DFT results

Crystal	Case	Functional	Remark	Result
clean amorphous Al2O3	Cl atom (bonded to B) of intact adsorbed BCl3, 0.90 nm⁻² coverage	r²SCAN on r²SCAN+rVV10 geometries	one small patch, and a learned potential made the glass; at best metastable, as a reacted form is lower; a bond of the surface opens	Bader charge of Cl (ground state) -0.71 e; Bader charge of Cl (with the core hole, counting its charge) 0.05 e; adsorbate's gain of Bader electrons with the core hole (which overstates the charge transfer) 0.12
hydroxylated (111)-oriented slab of bixbyite Y2O3 with 3.1 bridged OH groups per nm²	Cl atom (in Cl3Hf; bonded to Hf, and to Y of the surface; one of 2 alike) of reacted HfCl4 (split into Cl3Hf (on O and Y) and Cl (on Y)), 0.52 nm⁻² coverage	r²SCAN on r²SCAN+rVV10 geometries	other products may be lower	Bader charge of Cl (ground state) -0.75 e; Bader charge of Cl (with the core hole, counting its charge) 0.02 e; adsorbate's gain of Bader electrons with the core hole (which overstates the charge transfer) 0.22; range of the initial-state Cl 2p3/2 shifts over the like atoms (highest less lowest) 0.15 eV
Ge(100)-(2×1), with one H on each dimer atom	Cl atom (bonded to Hf; one of 4 alike) of intact adsorbed HfCl4, coverage 0.78 per nm²	r²SCAN on r²SCAN+rVV10 geometries	-	Bader charge of Cl (ground state) -0.58 e; Bader charge of Cl (with the core hole, counting its charge) 0.11 e; adsorbate's gain of Bader electrons with the core hole (which overstates the charge transfer) 0.20; range of the initial-state Cl 2p3/2 shifts over the like atoms (highest less lowest) 0.16 eV
a-HfO2 (6.7 OH/nm²)	Cl atom (bonded to Si; accepting 2 H bonds from O) of intact adsorbed SiH3Cl, 0.84 nm⁻² coverage	r²SCAN on r²SCAN+rVV10 geometries	one small patch, and a learned potential made the glass; at best metastable, as a reacted form is lower	Bader charge of Cl (ground state) -0.77 e; Bader charge of Cl (with the core hole, counting its charge) 0.01 e; adsorbate's gain of Bader electrons with the core hole (which overstates the charge transfer) 0.19